Crystal	System	Functional	Remark	Result
cyclic adsorbate cyclo[CH(O)CHCHCHCH] on a Ru(10-15) slab	-	rev-vdW-DF2	this method missed its lab check	formation energy (against H2O(g), CH4(g) and H2(g)) 4.00 eV
PF surface species on a RuAl(100) slab with aluminum termination	-	r2SCAN+rVV10//rev-vdW-DF2	the same calculation in rev-vdW-DF2 missed its lab check; some starts fell apart, so it may be short-lived	formation energy (against HF(g), PH3(g) and H2(g)) -0.95 eV
MoO2(NH3)Br2 bound to the (001) face of β-Mo2N terminated by both molybdenum and nitrogen	-	r2SCAN+rVV10//rev-vdW-DF2	the same calculation in rev-vdW-DF2 missed its lab check	formation energy (against Mo(s), HBr(g), NH3(g), H2O(g) and H2(g)) -7.84 eV
SiI adsorbate on a tetragonal MoSi2(112) slab with Si termination and a pre-existing Si adlayer of 7.3 atoms/nm²	surface cell area 1.24 nm²	RPBE//rev-vdW-DF2	the same calculation in rev-vdW-DF2 missed its lab check on clean surfaces; the surface itself rearranges; the layer rearranges into a lower form than its reference; an adsorbed state may be short-lived; the search may have missed a lower arrangement of the layer	formation energy (against SiH4(g), HI(g) and H2(g)) -0.28 eV; change in adsorption energy from the clean surface (positive if weaker) 0.41 eV
V_O near the a-SiO2/a-InGaZnO4 interface, model 2	d = 2.1 Å from interface 2 into a-InGaZnO4, first shell 1 Ga / 2 In / 1 Zn, EF = EV (a-InGaZnO4), μ ref. O2 molecule	DFT (r2SCAN)	one site in one model; not checked against measurements	formation energy (charge 0) 4.48 eV
atomic Sc adsorbed on Al/Sc-terminated Al3Sc(111) precovered with 13.8 Al per nm²	1.16 nm² cell	r2SCAN+rVV10//rev-vdW-DF2	the same calculation in rev-vdW-DF2 missed its lab check on clean surfaces	formation energy (against Sc(s)) 0.80 eV; change in adsorption energy from the clean surface (positive if weaker) 0.40 eV
Rh(CH2CHCCH2)(ads) on Rh(111)	-	optB88-vdW//rev-vdW-DF2	the same calculation in rev-vdW-DF2 missed its lab check	formation energy (against Rh(s), CH4(g) and H2(g)) 4.25 eV
adsorbed CN on Ni–Si-terminated NiSi(010) (lattice constants ordered b < a < c)	-	optB88-vdW//rev-vdW-DF2	the same calculation in rev-vdW-DF2 missed its lab check	formation energy (against CH4(g), NH3(g) and H2(g)) 1.97 eV
dmap adsorbed on Al-terminated θ-CuAl2(001) precovered with 10.9 O per nm²	1.46 nm² cell, dmap: 1-dimethylamino-2-propoxide	r2SCAN+rVV10//rev-vdW-DF2	the same calculation in rev-vdW-DF2 missed its lab check on clean surfaces; the surface itself rearranges; the layer rearranges into a lower form than its reference; the layer has a lower arrangement that the search missed; may include a further rebuilding of the surface	formation energy (against CH4(g), H2O(g), NH3(g) and H2(g)) 1.74 eV; change in adsorption energy from the clean surface (positive if weaker) -0.59 eV
one N atom replacing one O atom in amorphous In-Ga oxide (In:Ga atomic ratio 1:2)	O site originally coordinated by Ga (1.83 Å) and two In (2.06, 2.15 Å), EF at the CBM, referenced to ½N2 and ½O2	HISS	a learned potential made the glass; not checked against measurements, and a related check on crystals missed; one site in one model	formation energy (charge +1) 5.53 eV; formation energy (charge -1) 2.76 eV
cyclic adsorbate cyclo[CH2CH2CH2CH2CH] on an Ir(111) slab	-	optB88-vdW//rev-vdW-DF2	the same calculation in rev-vdW-DF2 missed its lab check	formation energy (against CH4(g) and H2(g)) 3.18 eV
Al(CH3CH(CH2)CH3)3Cl(ads) on Al3Ta(110) (Al termination)	-	r2SCAN+rVV10//rev-vdW-DF2	the same calculation in rev-vdW-DF2 missed its lab check	formation energy (against Al(s), CH4(g), HCl(g) and H2(g)) 5.72 eV
amorphous indium gallium oxide (In:Ga = 3:1 in atomic ratio) with interstitial oxygen	at a site where it rests at charge 0 as a peroxide ion, with O bonded to In at 2.12 Å, In at 2.13 Å, In at 2.63 Å, and O bonded to In at 2.16 Å, In at 2.41 Å, In at 2.54 Å, Fermi level at the conduction band minimum, against ½O2	DFT (r2SCAN)	a learned potential made the glass; not checked against measurements, and a related check on crystals missed; a single hole may be bound too weakly; one site in one model	formation energy (charge -1) 0.67 eV
O vacancy near the amorphous Al2O3/amorphous InGaZn4O7 interface	a-Al2O3 side, 4.1 Å from interface 1, site with 3 Al nearest neighbors, Fermi level at the valence band maximum of a-InGaZn4O7, O2 molecule reference	hybrid DFT (HSE06)	one site in one model; not checked against measurements	formation energy (charge +1) 2.82 eV
N on O's site in amorphous In2O3	at an O site originally bonded to In at 2.12 Å, In at 2.13 Å, In at 2.26 Å, In at 2.36 Å, Fermi level at the conduction band minimum, against ½N2 and ½O2	hybrid DFT (HSE06)	a learned potential made the glass; not checked against measurements, and a related check on crystals missed; one site in one model	formation energy (charge +1) 5.20 eV; formation energy (charge -1) 4.24 eV
substitutional F at the O site in amorphous InGaZnO4 quenched at 270 K/ps	O site originally coordinated by Ga (1.89 Å) and three Zn (2.04, 2.04, 2.10 Å), EF at the CBM, referenced to ½F2 and ½O2	hybrid DFT (HSE06)	a learned potential made the glass; not checked against measurements; one site in one model; may include the glass's own relaxation	formation energy (charge +1) -1.15 eV
one Cl atom replacing one O atom in amorphous In-Ga oxide (In:Ga atomic ratio 1:5)	at an O site with original Ga–O bond lengths of 1.87, 1.91 and 1.92 Å, EF at the CBM, referenced to ½Cl2 and ½O2	DD-PBE0	a learned potential made the glass; not checked against measurements; one site in one model	formation energy (charge +1) 2.87 eV; formation energy (charge -1) 3.75 eV
atomic O adsorbed on Al/Ir-terminated IrAl(110)	-	r2SCAN+rVV10//rev-vdW-DF2	the same calculation in rev-vdW-DF2 missed its lab check	formation energy (against H2O(g) and H2(g)) -0.36 eV
one F atom replacing one O atom in amorphous In-Ga-Zn oxide (In:Ga:Zn atomic ratio 2:1:2)	site-averaged, Fermi level at the conduction band minimum (n-type limit), ½F2 and ½O2 references	HSE06 (relaxed in HSE06)	a learned potential made the glass; not checked against measurements; some sites trap no further electrons; some of its traps are shallow in r2SCAN, and may ionise in a larger cell	formation energy (charge -1) 0.78 eV
Al(N(CH3)2)3Cl(ads) on aluminum-terminated γ-TiAl(110)	-	optB88-vdW//rev-vdW-DF2	the same calculation in rev-vdW-DF2 missed its lab check	formation energy (against Al(s), CH4(g), NH3(g), HCl(g) and H2(g)) 0.26 eV
incoming H atom adsorbed on Mo(321) with 7.2 C per nm² already on the surface	surface cell area 1.11 nm²	optB88-vdW//rev-vdW-DF2	the same calculation in rev-vdW-DF2 missed its lab check on clean surfaces; the surface itself rearranges	formation energy (against H2(g)) -0.58 eV; change in adsorption energy from the clean surface (positive if weaker) 0.18 eV
SiH2Cl/t-WSi2(112) (Si-terminated)	-	RPBE//rev-vdW-DF2	the same calculation in rev-vdW-DF2 missed its lab check	formation energy (against SiH4(g), HCl(g) and H2(g)) -1.20 eV
amorphous indium gallium oxide (In:Ga = 1:1 in atomic ratio) with interstitial fluorine	site where it relaxes to a fluoride ion in charge state -1, F coordinated to two In atoms at 2.16 and 2.28 Å, EF at the CBM, relative to ½F2	HSE06 (relaxed in HSE06)	a learned potential made the glass; not checked against measurements; one site in one model	formation energy (charge -1) -3.27 eV
an O vacancy holding two H in amorphous In-Ga-Zn oxide (In:Ga:Zn = 2:1:3)	mean over sites, Fermi level at the conduction band minimum, against ½O2 and ½H2	hybrid DFT (HSE06)	a learned potential made the glass; not checked against measurements	formation energy (charge +2) 2.27 eV; formation energy (charge 0) 3.74 eV